Computed values

Cd3SbBr3 (space group Pm-3m), -3.6% biaxial strain in the (111) plane by GGA-PBEsol => electronic density of states near the Fermi level (within about 0.2 eV) 0.171 states/eV per atom, energy relative to the unstrained structure 14.26 meV per atom, mean biaxial stress (tension positive) -2.261 GPa
MgCdSSe (space group R3m) by HSE => calculated E<sub>g</sub> (direct) 2.189 eV